Calculated properties

When PtCu3Ag2 (space group P-3m1, No. 164) (using the NiCu3Ag2 cell parameters) is calculated with LDA, the density of states within about 0.2 eV of the Fermi energy is 0.306 states/eV per atom. When Na2Mg2PSb (space group P4mm, No. 99) is calculated with PBEsol, the mean atomic volume is 24.0 Å3/atom. We ran HSE06 on Zr2NbC2 (space group C2/c) (on the lattice of Ta2NbC2) and found that its density of states within about 0.2 eV of the Fermi energy is 0.372 states/eV per atom. We ran r²SCAN on InGa2As3 (space group Cmc21, No. 36) and found that its frequency of the lowest Γ-point optical mode (negative values denote imaginary frequencies) is 42.92 cm-1, its mean phonon thermal conductivity κ_ph at a temperature of 300 K is 17.61 W m-1 K-1 and its κ_l,avg (300 K, no isotope scattering) is 17.73 W m-1 K-1.